individual Ir ad-atom on Ir(111) whose topmost layer has one in four atoms replaced by In
functional: r2SCAN+rVV10
remark: the added element's arrangement is assumed
closest Ir separation at the energetically most favourable adsorption site: 2.48 Å
vertical distance above the outermost atom of the clean surface, at the minimum-energy site: 1.28 Å
net Bader charge at the lowest-energy adsorption site: -0.23 e
absolute Hirshfeld spin moment of the adatom at its most stable site: 0.95 μB